First-principles data

We ran DFT (r2SCAN) on the V_O–N complex in IrO2 [P42/mnm] (N coordinated by 3 Ir and 1 O) and found that its energy quantum of the softest of the three localised nitrogen vibrations with the host held fixed is 66 meV, its second-lowest of the three local vibrational mode energies of N (host atoms fixed) is 86 meV and its energy of the highest of the three local vibrational modes of N in a frozen host lattice is 103 meV. When N trapped at a vacancy of C in Ta2AlC [P63/mmc] (N next to 6 Ta) is calculated with DFT (r2SCAN), the energy quantum of the softest of the three localised nitrogen vibrations with the host held fixed is 65 meV, the second-lowest of the three local vibrational mode energies of N (host atoms fixed) is 67 meV and the energy of the highest of the three local vibrational modes of N in a frozen host lattice is 67 meV. We ran DFT (r2SCAN) on N at a vacancy trap site in Ta [Im-3m] (N adjacent to 6 Ta) and found that its energy quantum of the softest of the three localised nitrogen vibrations with the host held fixed is 58 meV, its second-lowest of the three local vibrational mode energies of N (host atoms fixed) is 60 meV and its energy of the highest of the three local vibrational modes of N in a frozen host lattice is 85 meV.